Au1 Lu1 O1 Se1 [Cmme, No. 67] was studied in rMS-RPBEl, where its electron effective mass equals 0.87 m0.
Ag2 Hg2 S5 Sc2 Te1 [P1, No. 1] was studied in BEEF-vdW, where its electron effective mass equals 0.32 m0.
MgCu2SiS2Te2 [C2] was studied in r²SCAN+D3(BJ), where its electron effective mass equals 0.22 m0.
LaLuO₃ (lanthanum lutetium oxide) [P-6m2, No. 187] was studied in SOGGA, where its electron effective mass equals 0.49 m0.
Pb1 S1 Se1 Zn1 [P6₃mc, No. 186] was studied in PBEsol, where its electron effective mass equals 0.80 m0.
Within mBJ, HfSiC2 [P3m1] is found to have an electron effective mass of 0.42 m0.
Within PBEsol, Br1 I1 Mg4 N2 [R-3m, No. 166] is found to have an electron effective mass of 0.17 m0.
KLaO2 [P63/mmc] was studied in r2SCAN, where its electron effective mass equals 0.99 m0.
Within rMGGAC, Ag1 S2 Y1 [P3m1, No. 156] is found to have an electron effective mass of 0.95 m0.
Within PBEsol, Na2TeBr4I2 [C2/m] is found to have an electron effective mass of 0.66 m0.
O3 Pt1 Sr1 [Cmcm, No. 63] was studied in HSE06 (remark: doubtful), where its electron effective mass equals 1.08 m0.
RbKP2F8 [C2] was studied in AM05, where its electron effective mass equals 1.70 m0.
Pb1 S3 Se2 Zn4 [C2/m, No. 12] was studied in HSE06, where its electron effective mass equals 0.20 m0.
Within SCAN, Ba1 K1 P1 [F-43m, No. 216] is found to have an electron effective mass of 0.27 m0.
Within PBEsol, BaSrAlNbO6 [F-43m] (remark: doubtful) is found to have an electron effective mass of 0.91 m0.
Within r2SCAN, CdGeTeO6 [P312] is found to have an electron effective mass of 0.29 m0.